First-principles data

r2SCAN+D3 predicts that melt-quenched amorphous Ga0.13Ge0.19Te0.272S0.408 (remark: a learned potential made the glass) has a theoretical gap without tail states of 1.48 eV.
DFT-HSE06 gives melt-quenched amorphous Ga0.11Ge0.18As0.27S0.44 (remark: a learned potential made the glass) a theoretical gap without tail states of 2.23 eV.
DFT-HSE06 predicts that melt-quenched amorphous Ge0.07As0.27Te0.66 (remark: a learned potential made the glass) has a theoretical gap without tail states of 1.31 eV.
DFT-HSE06 gives melt-quenched amorphous As-Te (40 at.% Te, balance As) (remark: a learned potential made the glass) a theoretical gap without tail states of 1.34 eV.
DFT-HSE06 gives amorphous As44Ga15S41 (remark: a learned potential made the glass) a theoretical gap without tail states of 2.07 eV.
r2SCAN+D3 gives amorphous As27Si20Ge7S46 (remark: a learned potential made the glass) a theoretical gap without tail states of 2.15 eV.
DFT-HSE06 gives melt-quenched amorphous Ge0.19As0.13Se0.476S0.204 (remark: a learned potential made the glass) a theoretical gap without tail states of 2.49 eV.